DFT results

Task: estimate the DFT-PBEsol result for HfSnO4 in Cmmm (+0.8% biaxial strain in the (010) plane).
Answer: lowest zone-centre optic mode frequency (negative when imaginary) 115.8 cm-1 and average ε$_{∞}$ 4.573

Task: estimate the MACE-MPA-0 (machine-learned potential) result for HfTa4C5 in Immm.
Answer: lowest zone-centre optic mode frequency (negative when imaginary) 92.53 cm-1

Task: estimate the MACE-MPA-0 (machine-learned potential) result for HfZr3S8 in Cmmm (remark: doubtful: it relaxed to a cell whose proportions differ from the given one's by over 8%).
Answer: lowest zone-centre optic mode frequency (negative when imaginary) -110.4 cm-1

Task: estimate the PET-OMat-S (machine-learned potential) result for HgZnTe2 in P-4m2 (-4.5% uniaxial strain along [001], other dimensions held).
Answer: lowest zone-centre optic mode frequency (negative when imaginary) 27.26 cm-1

Q: What does PET-OMAD-S (machine-learned potential) give for W2ZrN3 in P3m1?
A: The lowest zone-centre optic mode frequency (negative when imaginary) is 10.68 cm-1.

Q: What does DFT-PBE give for cubic SrTiO3 in Pm-3m (+1% biaxial strain in the (001) plane)?
A: The lowest zone-centre optic mode frequency (negative when imaginary) is -185.6 cm-1, the average ε$_{∞}$ is 6.386, the n$_{∞}$ (orientational average) is 2.527 and the optical birefringence (extraordinary minus ordinary) is 0.017.
In experiments on unstrained SrTiO3 (cubic perovskite, Pm-3m), the refractive index is 2.38 (at 633 nm, 298 K). In experiments on unstrained SrTiO3 (perovskite, Pm-3m), the electronic permittivity is 5.2. In experiments on unstrained SrTiO3 (phase not stated), the size of the birefringence is 0.001 (single crystal, 99% 18O-substituted, ferroelectric, approximate low-temperature maximum, zero field, rotating analyzer).

Q: What does SevenNet-l3i5+D3(BJ) (machine-learned potential) give for rhombohedral tungsten disulphide (+2% biaxial strain in the (10-10) plane, other dimensions held)?
A: The lowest zone-centre optic mode frequency (negative when imaginary) is 240.9 cm-1.

Task: estimate the MACE-MPA-0 (machine-learned potential) result for SnHfCd$_{2}$O$_{6}$ in P4/mmm, tetragonal.
Answer: lowest zone-centre optic mode frequency (negative when imaginary) -174.2 cm-1

Q: What does MACE-MPA-0 (machine-learned potential) give for InMg$_{2}$AgSe$_{4}$ in Cm, monoclinic?
A: The lowest zone-centre optic mode frequency (negative when imaginary) is 28.64 cm-1.

Task: estimate the MACE-MPA-0 (machine-learned potential) result for Nb6CoCu in Pm-3.
Answer: lowest zone-centre optic mode frequency (negative when imaginary) 120.8 cm-1

Task: estimate the DFT (LDA) result for rhombohedral graphite (C) in R-3m (-1% biaxial strain in the (0001) plane).
Answer: lowest zone-centre optic mode frequency (negative when imaginary) 876.4 cm-1

Task: estimate the PET-MAD-S 1.6+D3(BJ) (machine-learned potential) result for ordered W$_{0.5}$Mo$_{0.5}$O$_{2}$ in P$\bar{3}$m1, trigonal.
Answer: lowest zone-centre optic mode frequency (negative when imaginary) 16.15 cm-1

Q: What does GFN1-xTB (tight binding) give for Sn3Si5 in P-43m (-2.4% uniaxial strain along [111])?
A: The lowest zone-centre optic mode frequency (negative when imaginary) is 20.13 cm-1.

Q: What does DFT-PBEsol give for Ir$_{3}$LaGe$_{2}$ in P6/mmm, hexagonal (+3% uniaxial strain along [1-100], other dimensions held)?
A: The lowest zone-centre optic mode frequency (negative when imaginary) is 42.17 cm-1.

Q: What does vdW-DF-cx give for VS2 in P-3m1?
A: The lowest zone-centre optic mode frequency (negative when imaginary) is 245.3 cm-1.

Task: estimate the Stillinger-Weber (force field) result for Hg2STe in P3m1 (+0.5% biaxial strain in the (0001) plane).
Answer: lowest zone-centre optic mode frequency (negative when imaginary) 45.10 cm-1

Q: What does PBE+rVV10L give for ordered ZnSe$_{0.5}$Te$_{0.5}$ in P3m1, trigonal?
A: The lowest zone-centre optic mode frequency (negative when imaginary) is 40.76 cm-1.

Q: What does PBEsol+D3(BJ) give for ordered In$_{0.5}$Ga$_{0.5}$P$_{0.5}$Sb$_{0.5}$ in Pmm2, orthorhombic?
A: The lowest zone-centre optic mode frequency (negative when imaginary) is 42.36 cm-1.

Q: What does DFT (r2SCAN) give for Nb2CSn MAX phase in P63/mmc?
A: The lowest zone-centre optic mode frequency (negative when imaginary) is 75.68 cm-1.

Task: estimate the MACE-MPA-0 (machine-learned potential) result for HgCd$_{5}$S$_{3}$Se$_{3}$ in P3m1, trigonal.
Answer: lowest zone-centre optic mode frequency (negative when imaginary) 18.62 cm-1

Task: estimate the PBE+D3(BJ) result for antifluorite Li2Se in Fm-3m.
Answer: lowest zone-centre optic mode frequency (negative when imaginary) 308.3 cm-1

Q: What does DFT-PBEsol give for Cu$_{3}$Co in Cmmm, orthorhombic?
A: The lowest zone-centre optic mode frequency (negative when imaginary) is 121.6 cm-1.

Q: What does DFT-PBE give for chalcopyrite lithium indium telluride?
A: The lowest zone-centre optic mode frequency (negative when imaginary) is 42.88 cm-1.

Task: estimate the SevenNet-0 (machine-learned potential) result for YCd3 in Fm-3m.
Answer: lowest zone-centre optic mode frequency (negative when imaginary) 73.66 cm-1

Q: What does optB88-vdW give for HfSSe in C2/m, monoclinic (+0.75% shear strain between [010] and [001])?
A: The lowest zone-centre optic mode frequency (negative when imaginary) is 52.24 cm-1.

Q: What does PET-OMat-S (machine-learned potential) give for MoCSi in I4mm, tetragonal?
A: The lowest zone-centre optic mode frequency (negative when imaginary) is 189.1 cm-1.

Q: What does PET-MAD-S 1.6 (machine-learned potential) give for rock-salt VC in Fm-3m (-0.8% biaxial strain in the (001) plane)?
A: The lowest zone-centre optic mode frequency (negative when imaginary) is 515.6 cm-1.

Task: estimate the DFT (LDA) result for gallium-I (+1% uniaxial strain along [010]).
Answer: lowest zone-centre optic mode frequency (negative when imaginary) 59.88 cm-1

Task: estimate the SevenNet-l3i5 (machine-learned potential) result for Ni$_{3}$PtGe$_{2}$Si$_{2}$ in Pm, monoclinic.
Answer: lowest zone-centre optic mode frequency (negative when imaginary) 83.99 cm-1

Q: What does DFT (LDA) give for ordered Si$_{0.5}$Ge$_{0.5}$ in P$\bar{6}$m2, hexagonal (+0.8% biaxial strain in the (10-10) plane)?
A: The lowest zone-centre optic mode frequency (negative when imaginary) is 55.39 cm-1.

Task: estimate the PET-OMAD-S (machine-learned potential) result for HgIn in R-3m (+1.2% biaxial strain in the (0001) plane).
Answer: lowest zone-centre optic mode frequency (negative when imaginary) 70.97 cm-1

Task: estimate the DFT-PBEsol result for wurtzite lithium bromide in P6$_{3}$mc, hexagonal (-4.5% uniaxial strain along [1-100], other dimensions held).
Answer: lowest zone-centre optic mode frequency (negative when imaginary) 35.47 cm-1, average ε$_{∞}$ 2.910 and n$_{∞}$ (orientational average) 1.706
In the lab, unstrained LiBr (Fm-3m) shows an electronic permittivity of 3.161 and a refractive index of 1.784 (at 589 nm, 298 K).